Simulation summary

hybrid DFT (HSE06) predicts that trigonal PuTa2Rh9 [P-3m1] has a DOS within ~0.4 eV of E_F of 0.541 states/eV per atom, a spin polarization near E_F of 17.40 % and a maximum atom-resolved spin moment of 4.330 μ_B.